Calculations on the gas-phase dissociation Co(CO)(NO)(PMe3)⁻ → Co(NO)(PMe3)⁻ + CO with ωB97M-V//ωB97X-D3(BJ) (remark: not checked against measurements; far from the other functionals; spin-contaminated; a structure keeps a stray imaginary mode) yield a dissociation energy at 0 K of 1.77 eV.
With ωB97M-V//ωB97X-D3(BJ), we obtain for the gas-phase dissociation Cu(dmae)2⁻ (rearranged) → Cu(dmae) + dmae⁻ (dmae: 2-dimethylaminoethoxo) (remark: not checked against measurements) a dissociation energy at 0 K of 2.83 eV.